DFT (PBEsol) gives LuNa2ScTe4 (space group P2/m) a theoretical density of 5.569 g cm⁻³, an avg. NN distance rNN of 3.006 Å, a length of lattice vector a of 7.331 Å, a lattice parameter b of 4.238 Å, a c-axis lattice parameter of 7.842 Å and a conventional-cell β of 108.2 deg.
WC gives Cd2Hg2SSe3 (space group P3m1) a formation energy per atom of -0.39 eV atom⁻¹.
DFT (PBEsol) predicts that VPd5Si (space group P4/mmm) has a volume per atom of 14.5 Å^3/atom.
HSE06+D3 predicts that AgH4NO4W (space group I-4) has a threshold energy for strong absorption (10 per micrometer) of 6.267 eV, an optical reflectivity at a wavelength of 589 nm of 6.097 %, a 589 nm refractive index of 1.656, an extinction coefficient at 589 nm of 0.000, a 193 nm refractive index of 2.264 and an extinction coefficient at 193 nm of 0.401.
DFT (PBEsol) predicts that AuIn2Ni (space group P3m1) has a length of lattice vector a of 3.235 Å, a c-axis lattice parameter of 8.331 Å, a theoretical density of 10.67 g cm⁻³ and an avg. NN distance rNN of 2.642 Å.
MS1 predicts that BIn3N2P2 (space group P3m1) ((0001) plane strained biaxially by -1.2%) has a mean density of states in a window of roughly ±0.2 eV centred on EF of 0.096 states/eV per atom, an E(ε) − E(0) of 3.413 meV per atom and a mean biaxial stress (tension positive) of -2.286 GPa.
sX-LDA gives InPt2 (space group P63/mmc) (at a pressure of 15 GPa) a mean density of states in a window of roughly ±0.2 eV centred on EF of 0.232 states/eV per atom.
DFT (PBEsol) gives C2TcU (space group Pnma) (strained +4.5% in shear between [001] and [100]) a mean density of states in a window of roughly ±0.4 eV centred on EF of 1.135 states/eV per atom, an E(ε) − E(0) of 11.40 meV per atom and a tangential stress of 7.065 GPa.
PET-MAD-S 1.6 (machine-learned potential) gives Cu2HgSnTe4 (space group I-4) a stiffness matrix element C44 of 25.06 GPa, a Voigt-Reuss-Hill Poisson ratio ν_VRH of 0.337, an aggregate compressional wave velocity VP of 3.264 km s⁻¹, a polycrystalline shear wave velocity of 1.617 km s⁻¹ and a Debye temperature from elastic constants of 173.2 K.
PET-MAD-S 1.6 (machine-learned potential) predicts that ordered AlP0.4As0.6 (space group I-4m2) (at a pressure of 2 GPa) has a volume per atom of 21.4 Å^3/atom.
DFT (PBEsol) predicts that Li2HgSiS2Se2 (space group Fmm2) has a calculated energy gap of 1.27 eV.
In experiments on GdO4V (zircon, I41/amd), the density is 5.48 g/cm³ (single crystal). DFT (PBEsol) gives GdO4V (space group P4/nbm) a theoretical density of 6.357 g cm⁻³, an avg. NN distance rNN of 1.839 Å, a length of lattice vector a of 5.479 Å, a c-axis lattice parameter of 4.736 Å and an average distance from the V site to its 6 nearest neighbors of 2.084 Å.
vdW-DF-cx predicts that K3MoS4 (space group I-43m) has a mean density of states in a window of roughly ±0.2 eV centred on EF of 0.603 states/eV per atom, a spin polarization P close to the Fermi level of 49.13 % and a largest on-site spin moment of 0.477 μ_B.
PET-MAD-S 1.6 (machine-learned potential) predicts that CNbO8Rb3 (space group Cm) (remark: without LO-TO splitting) has a top zone-centre optical mode of 1568 cm⁻¹.
DFT (PBEsol) gives AgSbSn2 (space group Imma) (remark: doubtful) a mean density of states in a window of roughly ±0.4 eV centred on EF of 0.472 states/eV per atom and an energy relative to the ordered R-3m structure of 31.92 meV per atom.
PBEsol+D3(BJ) predicts that AsSi (space group Pnnm) (at a pressure of 8 GPa) has a mean density of states in a window of roughly ±0.2 eV centred on EF of 0.261 states/eV per atom.